Calculated properties

Q: What does DFT (LDA) give for TaTiCoIn (P4mm) (on the lattice of HfTiCoIn)?
A: The calculated band gap is 0.00 eV.

Q: What does rVV10 give for Sb2SrV (R-3m) (fixed SrZrSb2 cell)?
A: The density of states within about 0.2 eV of the Fermi level is 1.112 states/eV per atom, the mean Fermi velocity is 2.020 10⁵ m/s, the spin polarisation near the Fermi level is 69.62 % and the largest spin moment on one atom is 1.721 μB.

Q: What does r2SCAN+D3(BJ) give for Li2Al2Se3Te (Pm) (remark: doubtful: it includes the strain energy of another functional's geometry)?
A: The energy of formation is -0.94 eV/atom.

Task: estimate the DFT-PBEsol result for BeCd5Te6 (P3m1).
Answer: shear modulus (Hill average) 15.07 GPa, Young's modulus (Hill average) 40.54 GPa, elastic constant C11 61.33 GPa, elastic constant C12 33.99 GPa and elastic constant C13 29.78 GPa

Task: estimate the DFT-r2SCAN result for Ag5PdAl9 (R3) (+3.6% biaxial strain in the (10-10) plane, other dimensions held).
Answer: mean distance to the nearest neighbour 2.622 Å, shortest distance from Ag to its first shell of neighbours 2.625 Å and longest distance from Ag to its first shell of neighbours 3.302 Å

Task: estimate the DFT-r2SCAN result for LuCoAl4 (Cmcm) (on the lattice of LaCoAl4).
Answer: density of states within about 0.4 eV of the Fermi level 0.375 states/eV per atom

Task: estimate the mBEEF result for FeTe4V4 (I4/m).
Answer: largest spin moment on one atom 2.167 μB

Q: What does DFT-r2SCAN give for CdF6Pb (R-3) (remark: doubtful: two programs disagree under PBEsol)?
A: The hole mass (harmonic mean over directions) is 7.285 m_e, the elastic constant C11 is 29.34 GPa, the elastic constant C12 is 137.8 GPa and the elastic constant C44 is -68.01 GPa.

Q: What does rVV10 give for C10H18Br2N4Te2Sn (P-1)?
A: The mean electron mass is 1.95 m_e.

Task: estimate the r2SCAN+rVV10 result for alpha-tetrathiafulvalene (C6H4S4) (P21/c) (at 0.5 GPa).
Answer: calculated smallest direct gap 1.303 eV

Q: What does DFT-r2SCAN give for Cd2Ga2O5 (R3m)?
A: The lattice constant a is 3.287 Å, the lattice constant c is 36.52 Å, the density is 6.478 g/cm³, the mean distance to the nearest neighbour is 2.038 Å, the shortest distance from O to its first shell of neighbours is 1.898 Å and the longest distance from O to its first shell of neighbours is 2.208 Å.

Task: estimate the DFT-r2SCAN result for In2N4ScY (R3m).
Answer: lattice constant a 3.329 Å, lattice constant c 64.27 Å, density 6.775 g/cm³ and mean distance to the nearest neighbour 2.324 Å

Q: What does DFT-r2SCAN give for X2-O5Sc2Si (C2/c) (+0.75% (001) biaxial strain)?
A: The energy relative to the unstrained cell is 1.014 meV/atom and the mean in-plane stress, positive in tension is 1.957 GPa.

Q: What does SOGGA11 give for Ag7Ni3 (C2/m)?
A: The calculated band gap is 0.00 eV.

Q: What does RPA@r2SCAN give for Ta3Au2 (I4/mmm)?
A: The energy of formation is -0.17 eV/atom.

Task: estimate the WC result for Ga4Mg3Pt2 (C2/m).
Answer: density of states within about 0.2 eV of the Fermi level 0.268 states/eV per atom

Q: What does DFT-r2SCAN give for AgLi2PSe4 (I-42m)?
A: The density is 4.198 g/cm³, the mean distance to the nearest neighbour is 2.352 Å, the lattice constant a is 5.897 Å and the mean distance from the Li site to its 4 nearest neighbours is 2.505 Å.

Q: What does DFT-r2SCAN give for NpOSe (P4/nmm) (remark: doubtful: the cells may be in different spin or electronic states, so their differences needn't come from the stated change)?
A: The density of states within about 0.2 eV of the Fermi level is 0.911 states/eV per atom, the spin polarisation near the Fermi level is 98.84 % and the largest spin moment on one atom is 3.182 μB.

Task: estimate the DFT-r2SCAN result for Cd2HgMg2S4Se (C2) (C2 site ordering, fraction of unlike pairs = 56%).
Answer: density 5.598 g/cm³, mean distance to the nearest neighbour 2.623 Å, lattice constant a 6.642 Å, lattice constant b 19.40 Å, lattice constant c 6.615 Å and β of the conventional cell 108.5 °

Task: estimate the GW (G0W0 from HSE06) result for CuHg2AlTe4 (Pmn21) (-2% uniaxial strain along [100]).
Answer: onset of strong absorption (10 per μm) 2.214 eV, reflectance at 589 nm 32.40 %, refractive index at 589 nm 3.606, extinction coefficient at 589 nm 0.347, refractive index at 193 nm 1.789 and extinction coefficient at 193 nm 2.301

Task: estimate the DFT-r2SCAN result for AlTiZn (P63/mmc) (+1% axial strain in the [1-100] direction).
Answer: volume 15.4 Å³/atom

Task: estimate the TM result for CeIn5Re (P4/mmm).
Answer: density of states within about 0.2 eV of the Fermi level 0.856 states/eV per atom, spin polarisation near the Fermi level 39.31 % and largest spin moment on one atom 0.802 μB

Task: estimate the DFT-r2SCAN result for Se5SrY4 (R-3m) ([0001]–[1-100] shear strain: +0.75%).
Answer: mean distance to the nearest neighbour 2.891 Å, shortest distance from Sr to its first shell of neighbours 3.048 Å and longest distance from Sr to its first shell of neighbours 3.069 Å

Q: What does DFT-PBEsol give for CdMg6Ni8Zn (Cmmm)?
A: The density of states within about 0.4 eV of the Fermi level is 0.420 states/eV per atom.

Q: What does DFT-PBEsol give for CaCdO4Zn2 (P3m1)?
A: The energy of formation is -1.66 eV/atom.

Q: What does v2-sregTM give for Co4CuAl5 (R-3m) (+1% biaxial strain in the (0001) plane)?
A: The density of states within about 0.2 eV of the Fermi level is 0.600 states/eV per atom.

Q: What does evGW@r2SCAN give for HgF (I4/mmm)?
A: The calculated smallest direct gap is 4.825 eV.

Q: What does EAM (force field) give for Ag9Cu (C2/m) (+1% axial strain in the [001] direction)?
A: The volume is 16.6 Å³/atom.

Q: What does DFT-HSE06 give for Nb2Co4Al3 (P-3m1) (remark: doubtful: it includes the strain energy of another functional's geometry)?
A: The energy of formation is -0.41 eV/atom.

Task: estimate the DFT-r2SCAN result for CrCsTe2 (R3m) (-0.5% (0001) biaxial strain).
Answer: volume 32.7 Å³/atom

Q: What does DFT-PBEsol give for TiWInC (P63mc)?
A: The bulk modulus is 177 GPa.

Task: estimate the r2SCANh result for CdMg2O6Sn3 (Cm).
Answer: calculated band gap 2.56 eV